Calculated properties

formula & symmetry & case & method & remark & result \\
\hline
Fd-3m germanium host with gallium impurities at 3.12% occupancy of the Ge site (1.4×10²¹ cm⁻³) & - & periodically doped with neutral impurities, r2SCAN cell parameters from before doping, excluding SOC, CB edge read at the L point & TASK on r2SCAN geometries & not checked against measurements & E$_F$ depth below E$_V$ (undoped host in the RBA, same hole density p) 0.543 eV; rigid-band density of states at the Fermi level of the undoped host at the same hole concentration 4.4e+21 per eV per cm³ \\
vacuum-separated Hf$_{0.5}$Zr$_{0.5}$O$_2$ (001) slab containing 6 cation planes and constructed from the non-centrosymmetric orthorhombic structure (space group Pca2_1) & - & [001] polar axis, alternating Hf/Zr cation planes, OH⁻ adsorption on the positive face and H⁺ adsorption on the negative face, 1 of each per 53 Å² (1×2) cell & r2SCAN on r2SCAN+rVV10 geometries & not checked against measurements & bulk energy difference ΔE, parent phase minus monoclinic (P21/c) phase 55.3 meV per cation \\
(101) facet of anatase TiO$_2$, fluorinated with 10.3 F per nm² & - & reaction Ti(CH3)3* + F* + Al(CH3)3(g) → Ti(CH3)4* + AlF(CH3)2(g) at a top Ti atom (originally bonded to 4 O and 2 F), 1.16 nm² supercell & HSE06-D3(BJ)//r2SCAN+rVV10 & not checked against measurements; a state may be metastable & ΔE$_{uptake}$ of the ligand 0.36 eV \\
I⁻ formation from gas-phase SiBr$_2$I$_2$⁻ by neutral loss of SiBr$_2$I & - & - & ωB97M-V//ωB97X-D3(BJ) & not checked against measurements & ΔE$_{diss}$(0 K) 1.60 eV \\
Si (silicon) & - & Zn$_{\mathrm{Si}}$, charge state -2, free-carrier scattering neglected, defect concentration 1 × 10²⁰ cm⁻³ & HSE06 (partly with r2SCAN force constants) + T-matrix and Boltzmann transport & the same calculation in r2SCAN missed its lab check on dopants that give free carriers & lattice contribution to the thermal conductivity at 200 K 140 W m-1 K-1; lattice contribution to the thermal conductivity at 400 K 71.2 W m-1 K-1; lattice contribution to the thermal conductivity at 600 K 49.1 W m-1 K-1 \\
a-In–Ga–Zn–O with cation ratio In:Ga:Zn = 4:2:3 & - & O atom (bonded to 2 In and 1 Ga; 2.79 Å from the defect) at interstitial H (charge -1; as H on metal; nearest metals In at 1.8 Å, Zn at 2.3 Å, In at 2.8 Å, Zn at 3.0 Å and Zn at 3.1 Å) & HSE06 on r2SCAN geometries & such values missed their lab check; a learned potential made the glass; usually not the lowest form at this charge & ¹⁷O C_Q 4.72 MHz \\
ordered In$_{0.75}$Al$_{0.25}$As & P$\bar{4}$3m, #215 & B$_{\mathrm{As}}$, alloy with ordered site occupancies, growth conditions best suited to forming the defect, μ_B − μ_B(elemental) = -0.12 eV, μ_As − μ_As(elemental) = -0.72 eV & r2SCAN+rVV10 with HSE06 band edges & not converged with the cell's size; not checked against measurements & formation energy in the 0 charge state with the Fermi level at the valence band maximum 3.39 eV \\
gas-phase reaction MoF4(OH) → MoF4 + OH & - & - & ωB97M-V//PBE0-D3(BJ) & not checked against measurements & BDE_298 323.9 kJ mol⁻¹; ΔG$_{rxn}$ at 298 K and 1 bar 276 kJ mol⁻¹; ΔG$_{rxn}$ at 500 K and 1 bar 245 kJ mol⁻¹; ΔG$_{rxn}$ at 700 K and 1 bar 214 kJ mol⁻¹ \\
a Ga dangling bond (backed by three N) near the interface of SiO2 on the polar faces of Al0.25Ga0.75N & - & 0.6 Å into the Al0.25Ga0.75N from interface 1, the metal face, (0001), of Al0.25Ga0.75N against SiO2, total charge 0, reaction: Ga• + H2O → Ga-OH + H & r2SCAN + transition-state theory with a kT/h prefactor & one path at one site in one model; the released atom ends up bonded, not free; may include a change elsewhere in the stack; the reactants have a lower arrangement; not checked against measurements & log10 of the ZPE-corrected forward rate constant in s⁻¹ at 125 °C -4.3; log10 of the ZPE-corrected forward rate constant in s⁻¹ at 400 °C 2.9 \\
4H-silicon carbide & P6$_3$mc, #186 & Ta$_{\mathrm{i}}$, 4H polytype, charge 0, spin 1/2, about C3v symmetry, nucleus: Si with 4 C at 1.86 to 2.00 Å and 1 Ta at 2.47 Å, 2.47 Å from the atom with the most spin, mean of 3 alike & HSE06 & the isotropic part lacks core polarization & ²⁹Si A-tensor principal component of least magnitude 3.88 MHz; intermediate-magnitude principal value of the ²⁹Si hyperfine tensor 8.21 MHz; largest-magnitude principal component of A(²⁹Si) 8.49 MHz \\
amorphous InGaZnO$_4$ generated with a cooling rate of 270 K/ps & - & Ga atom (bonded to 4 O; 3.71 Å from the defect) at interstitial H (charge -1; as a hydroxyl; nearest metals Zn at 2.4 Å, Ga at 2.4 Å, Ga at 2.5 Å, In at 2.7 Å and Zn at 2.7 Å) & r²SCAN & such values missed their lab check; a learned potential made the glass; the structure isn't a minimum in HSE06; it may ionize in a larger cell; metals trap two of the electrons, and in HSE06 such forms are almost never as stable as charge +1 & ⁷¹Ga quadrupolar coupling constant C_Q -13.9 MHz; quadrupole asymmetry parameter η 0.70 \\
the gas-phase dissociative ionization e⁻ + IrCp(CO)(N2) → Ir(CO)(N2) + Cp⁺ + 2 e⁻ & - & - & B2GP-PLYP-D3(BJ)//ωB97X-D3(BJ) & not checked against measurements & thermochemical threshold at 0 K 11.90 eV \\
first intermediate in the aqueous cleavage of the Si-C bond of Si(OH)3-CH2SiH3 (a cluster model of SiC or SiCO) by HF & - & 3 further explicit waters, etchant at 1 mol/L, dissociative path; at this point: with the bond whole & ωB97M-V/SMD//B3LYP-D4 & - & WBI of the Si–C bond to the leaving group 0.34; q$_{IAO}$(central Si) 1.94 e; IAO atomic charge on the departing C atom -1.01 e \\
B- and P-doped silica glass with B:P:Si = 3:2:14 (simulated as Si$_{28}$B$_6$P$_4$O$_{75}$) & - & reaction P-O + H2O → P-OH + H-O of one molecule with one P-O bond, on average for 3 bonds taken as representative & PBE0-D3(BJ) on r2SCAN+rVV10 geometries & barely checked against measurements; the glass is a bond-switching model; probably about 0.2 eV too low, to judge by coupled cluster on molecules; the H passes by way of another atom; at some sites a higher saddle may lie on the way & ΔE‡ (relative to the separated gas molecule and glass) 1.33 eV \\
the gas-phase reaction Al(CH3)F2 → Al(CH3)F + F & - & - & CCSD(T)//PBE0-D3(BJ) & not checked against measurements & enthalpy of reaction at 298 K 663.9 kJ mol⁻¹ \\
wurtzite GaN with Lu on 8.33% of the cation sites & - & (0001) film at +2% biaxial strain, one quasi-random Ga44Lu4N48 cell, single domain & PBEsol & the same calculation in r2SCAN+rVV10 missed its lab check & substrate-clamped piezoelectric constant d$_{33}$,f in the out-of-plane direction 4.69 pm/V \\
wurtzite-structure GaN alloyed with Sc at 50% cation-site occupancy, Sc atoms filling entire columns along c & - & σ = 0, Ga$_{24}$Sc$_{24}$N$_{48}$ supercell, monodomain & r2SCAN+rVV10 & this method missed its lab check & piezo coefficient d33 28.6 pm/V; piezo coefficient d31 -10.4 pm/V; piezo coefficient d15 -2.6 pm/V; d33,f (clamped film, along c) 13.31 pm/V \\
a free-standing (-111) film of 5 cation layers cut from monoclinic (P21/c) HfO2 & - & with 2 × (O replaced by NH) on each face per 44 Å² cell & LDA on r2SCAN+rVV10 geometries & not checked against measurements & specific surface energy (mean of both faces, relative to the crystal and free NH3 and H2O at 0 K) 2.04 J/m^2; E$_{rel}$ w.r.t. bulk monoclinic P21/c, NH$_3$(g) and H$_2$O(g) at 0 K 554.4 meV per cation; surface functionalization energy per O replaced by NH (from the bare film, reactant NH$_3$, byproduct H$_2$O, negative if downhill) 0.874 eV \\
the gas-phase reaction Mo(CO)5 + B(OH)(OSiH3)2 → MoH(OB(OSiH3)2)(CO)5 & - & second reactant: a molecular model of boron's hydroxyl; surface modeled: silica & ωB97M-V//ωB97X-D3(BJ) & not checked against measurements; the product's new H bridges the metal and a ligand's carbon & ΔH$_{rxn}$ at 298 K 12.2 kJ mol⁻¹; Δ$_r$G(100 °C, 1 bar) 78.4 kJ mol⁻¹; Δ$_r$G(200 °C, 1 bar) 97.1 kJ mol⁻¹; Δ$_r$G(300 °C, 1 bar) 115.6 kJ mol⁻¹; Δ$_r$G(400 °C, 1 bar) 134.1 kJ mol⁻¹ \\
ionizing electron collision that splits a free BN molecule to give B + N⁺ + 2e & - & parent molecule: boron mononitride & r2SCAN-D4//ωB97X-D3(BJ) & not checked against measurements & thermochemical threshold at 0 K 19.59 eV \\
single Ta adatom on the adsorbate-free W-terminated WC(0001) face & - & non-reacted adsorption configuration & RPBE & the same calculation in r2SCAN+rVV10 missed its lab check & atomic binding energy to the surface, referenced to the atom in vacuum (positive if bound) 5.84 eV \\
•Ga≡N3 defect near the Al$_2$SiO$_5$/GaN(0001) interface & - & 0.9 Å into the GaN from interface 1, the Ga face, (0001), of GaN against Al2SiO5, total charge 0, reaction: Ga• + HF → Ga-F + H & HSE06 & one path at one site in one model; not checked against measurements & E$_{IS}$ relative to neutral DB + HF(g) 1.30 eV; apparent activation energy relative to the separated neutral dangling bond and gas-phase HF 1.45 eV; final-state energy on the reaction path, measured from the unreacted neutral dangling bond and isolated HF 0.87 eV; energy of the separated products relative to the separated reactants 0.61 eV \\
bare bixbyite In2O3(111) & - & reaction In(OCH3)3* + 3 H* (on O) → In vacancy holding 3 H + In(OCH3)3(g) at a top In atom (originally bonded to 5 O), 1.78 nm² cell & HSE06-D3(BJ)//r2SCAN+rVV10 & not checked against measurements; a state may be metastable & energy required for desorption of the etch product 4.76 eV \\
bare bixbyite Y2O3(111) & - & O atom (in C2H3O2; bonded to C, and to Y of the surface) of reacted acetic acid (split into C2H3O2 (on Y) and H (on O)), coverage 0.52 per nm² & HSE06 ΔSCF on r2SCAN+rVV10 geometries & not checked against measurements; other products may be lower & O 1s BE shift (reference: O attached to C in AcOH vapor) -1.36 eV \\
gas-phase reaction GeMe3(SiMe3) → GeMe3 + SiMe3 & - & - & ωB97M(2)//PBE0-D3(BJ) & - & BDE_298 319.0 kJ mol⁻¹ \\
gaseous Sb(SiMe3)2 & - & name: bis(trimethylsilyl)antimony & ωB97X-D3(BJ) & - & Sb partial atomic charge (Hirshfeld) -0.06 e; Hirshfeld charge on each trimethylsilyl ligand 0.03 e; Hirshfeld spin population on the Sb atom 0.84; Hirshfeld spin population on each trimethylsilyl ligand 0.08 \\
CH$_3$N(CH$_2$)CHCHNCH$_3$ on the Co/Si-terminated (100) surface of CoSi & - & - & r2SCAN+rVV10//rev-vdW-DF2 & the same calculation in rev-vdW-DF2 missed its lab check; the slab's lower magnetic state isn't used & E$_f$ [CH$_4$(g)/NH$_3$(g)/H$_2$(g) reference] 4.97 eV \\
process 2 PbBr$_2$(cr) → Pb$_2$Br$_4$(g) & - & chain structure, space group Pnma, 4 formula units per primitive cell & rev-vdW-DF2 & this method missed its lab check on differences between like compounds; this functional's sublimation energies depend on the pseudopotentials & electronic energy change on sublimation (no vibrational terms) 227.5 kJ mol⁻¹; enthalpy of sublimation at 298 K 222.7 kJ mol⁻¹ \\
isolated neutral Sc–Ba atom pair & - & lowest state found, impact parameter b = 0, vs. E$_{cm}$ & scalar-relativistic MP2 & not checked against measurements; less sure, as one determinant describes the pair poorly & turning-point distance for a collision energy of 3 eV 2.173 Å \\
initially adsorbate-free W(110) slab with Cl added at an areal density of 3.5 nm⁻² & - & recoil ejection of Cl from the surface, 4.479 eV Cl recoil perpendicular to and away from the surface, outermost site, 3 Cl–W surface bonds, cell area 0.85 nm², 0 K, one run & r2SCAN molecular dynamics & - & force on Cl at 10.5 fs (positive back toward the surface) 1.94 eV/Å; force on Cl at 23.09 fs (positive back toward the surface) 1.91 eV/Å; force on Cl at 38.09 fs (positive back toward the surface) 1.44 eV/Å; force on Cl at 53.08 fs (positive back toward the surface) 1.04 eV/Å; force on Cl at 74.73 fs (positive back toward the surface) 0.59 eV/Å; force on Cl at 100.21 fs (positive back toward the surface) 0.39 eV/Å \\
amorphous ternary oxide containing indium and gallium in a mole ratio of 3 to 1 & - & O atom (bonded to 3 In and 1 Ga; 3.04 Å from the defect) at interstitial H (charge +1; as a hydroxyl; nearest metals In at 2.5 Å, In at 2.6 Å, In at 2.8 Å, In at 2.9 Å and In at 2.9 Å) & r²SCAN & such values missed their lab check; a learned potential made the glass & ¹⁷O C_Q 2.42 MHz; quadrupole asymmetry parameter η 0.34 \\
homogeneous gas reaction of MoOCl$_3$ with CO yielding MoCl$_3$ and CO$_2$ by transfer of an oxygen atom & - & - & transition-state theory with Eckart tunneling on CCSD(T)//ωB97X-D3(BJ) & the same calculation in ωB97M-V missed its lab check on rates; needs a change of spin, so may be far slower; its basis overbinds saddles with such heavy atoms, so the barrier is probably too low & decadic logarithm of the limiting high-pressure rate coefficient k$_∞$ (cm³ molecule⁻¹ s⁻¹) for reaction on the doublet surface at 100 °C -36.1; decadic logarithm of the limiting high-pressure rate coefficient k$_∞$ (cm³ molecule⁻¹ s⁻¹) for reaction on the doublet surface at 200 °C -31.5; decadic logarithm of the limiting high-pressure rate coefficient k$_∞$ (cm³ molecule⁻¹ s⁻¹) for reaction on the doublet surface at 300 °C -28.5; decadic logarithm of the limiting high-pressure rate coefficient k$_∞$ (cm³ molecule⁻¹ s⁻¹) for reaction on the doublet surface at 400 °C -26.3 \\